DFT results

- RbLiCdS2 [P3m1, #156], on the lattice of CsLiCdS2: MS1 calculated band-gap energy 1.98 eV
- LaLu2Ga2 [I4/mmm, #139]: DFT-r2SCAN (remark: without LO-TO splitting) highest optical phonon frequency at Γ 217 cm⁻¹
- GdIrSi3 [I4mm]: DFT-PBEsol calculated band-gap energy 0.00 eV
- Ta2MoCo [P4/mmm, #123]: PET-OMat-S (machine-learned potential) formation energy -0.16 eV atom⁻¹
- H2HgNCl [Pmma, #51], +1% uniaxial strain along [010]: DD-r2SCANH calculated band-gap energy 4.98 eV
- MoP [P-6m2]: DFT-PBEsol N(E) within ~0.2 eV of EF 0.387 states/eV per atom, avg. Fermi velocity vF 6.274 10⁵ m/s
- BaSr2CaO4 [Cmmm, #65]: DFT-PBEsol formation energy -2.77 eV atom⁻¹
- SrBi2O4 [C2/m, #12]: DFT (LDA) (remark: doubtful: it includes the strain energy of another functional's geometry) formation energy -2.01 eV atom⁻¹
- NaN3 (sodium azide) [R-3m, #166], started as R3m: optPBE-vdW energy difference ΔE with respect to the R-3m phase 0.01 meV atom⁻¹
- Ta3In [P4/mmm, #123]: r2SCAN+SOC formation energy 0.00 eV atom⁻¹
- Y3O [R-3c, #167]: DFT-PBEsol calculated band-gap energy 0.00 eV
- Hg3ZnS2Te2 [Pmm2, #25], -1.2% biaxial strain in the (001) plane: r2SCAN+D3(BJ) cell volume per atom 28.0 Å³ per atom
- ZnCd2C3N6 [C2/m, #12]: r2SCAN+D3(BJ)-ATM (remark: without LO-TO splitting) highest optical phonon frequency at Γ 2056 cm⁻¹
- WNbGeSi3 [Cm, #8]: DFT-r2SCAN cell volume per atom 14.4 Å³ per atom
- Ge3O4 [P2_1/c, #14], -0.75% uniaxial strain along [001]: DFT (LDA) calculated minimum vertical band gap 2.602 eV
- NbWS3Se [P3m1]: DFT (LDA) (remark: doubtful: it includes the strain energy of another functional's geometry) formation energy -0.98 eV atom⁻¹
- CuInBi [P6_3mc, #186]: PET-OMAD-S (machine-learned potential) lowest optical phonon frequency at Γ (imaginary shown as negative) 40.08 cm⁻¹
- TaRhCo4 [F-43m, #216]: DFT-PBEsol cell volume per atom 11.9 Å³ per atom
- CaCl2-type ruthenium dioxide [Pnnm, #58]: TM N(E) within ~0.4 eV of EF 0.644 states/eV per atom
- PtAu2 [P-3m1, #164]: DFT-r2SCAN lattice parameter a 2.845 Å, lattice constant c 7.135 Å, mass density 19.56 g/cm^3, mean NN distance 2.845 Å, mean Au–neighbor distance (12 nearest neighbors) 2.872 Å
- MgAgCu2 [I4/mmm]: EAM (force field) single-crystal elastic constant C44 48.98 GPa, Poisson's ratio νH in the Hill approximation 0.378, longitudinal wave speed cL in a polycrystal 4.610 km/s, shear sound speed (polycrystalline) 2.043 km/s, θD from elastic constants 272.6 K
- Ir2B [P63/mmc]: DFT (LDA) cell volume per atom 11.5 Å³ per atom
- Ti2NbB2 [P4/mbm]: DFT-PBEsol cell volume per atom 11.7 Å³ per atom
- ScRbO2 [P6_3/mmc, #194]: r2SCAN+D3(BJ)-ATM (remark: without LO-TO splitting) highest optical phonon frequency at Γ 616 cm⁻¹